Simulation summary

| Compound | Symmetry | Method | Result |
|---|---|---|---|
| Au₂InZn₂ | I4/mmm | DFT-r2SCAN | mean Bader basin volume (Au) 23.0 Å³; mean Bader basin volume (Zn) 13.4 Å³; mean Bader basin volume (In) 19.1 Å³ |
| Zr2Pd3In | P-3m1 | DFT-r2SCAN | mean Bader basin volume (Zr) 13.8 Å³; mean Bader basin volume (Pd) 21.1 Å³; mean Bader basin volume (In) 18.8 Å³ |
| NaPdPu₂S₄ | Cmcm | DFT-r2SCAN | mean Bader basin volume (Na) 10.5 Å³; mean Bader basin volume (Pd) 19.5 Å³; mean Bader basin volume (Pu) 19.6 Å³; mean Bader basin volume (S) 28.3 Å³ |
| Al₈CaNi₄ | I4/mmm | DFT-r2SCAN | mean Bader basin volume (Ca) 12.4 Å³; mean Bader basin volume (Ni) 20.6 Å³; mean Bader basin volume (Al) 11.3 Å³ |
| O₃OsYb | Cmcm | DFT-r2SCAN | mean Bader basin volume (Yb) 12.0 Å³; mean Bader basin volume (Os) 12.4 Å³; mean Bader basin volume (O) 10.6 Å³ |
| O₉Pu₂Rb₃Tl | P-3m1 | r2SCAN+U | mean Bader basin volume (Rb) 23.9 Å³; mean Bader basin volume (Tl) 22.7 Å³; mean Bader basin volume (Pu) 13.5 Å³; mean Bader basin volume (O) 15.0 Å³ |
| AlCrO₈Pt₂ | Immm | DFT-r2SCAN | mean Bader basin volume (Pt) 11.6 Å³; mean Bader basin volume (Al) 3.3 Å³; mean Bader basin volume (Cr) 6.9 Å³; mean Bader basin volume (O) 10.8 Å³ |
| C₂₆H₁₈N₆O₁₂ | P-1 | r2SCAN+rVV10 | mean Bader basin volume (C) 9.5 Å³; mean Bader basin volume (H) 5.2 Å³; mean Bader basin volume (O) 16.7 Å³; mean Bader basin volume (N) 8.8 Å³ |
| CsK2ReO4 | I-4 | DFT-r2SCAN | mean Bader basin volume (Cs) 33.2 Å³; mean Bader basin volume (K) 21.4 Å³; mean Bader basin volume (Re) 20.8 Å³; mean Bader basin volume (O) 17.4 Å³ |
| Er5Si3 | P63/mcm | DFT-r2SCAN | mean Bader basin volume (Er) 18.7 Å³; mean Bader basin volume (Si) 31.0 Å³ |
| SiTe₅Zr₄ | C2/m | r2SCAN+rVV10 | mean Bader basin volume (Zr) 15.2 Å³; mean Bader basin volume (Si) 26.4 Å³; mean Bader basin volume (Te) 36.8 Å³ |
| Y2ScAl2 | P4/mbm | DFT-r2SCAN | mean Bader basin volume (Y) 18.9 Å³; mean Bader basin volume (Sc) 19.6 Å³; mean Bader basin volume (Al) 34.5 Å³ |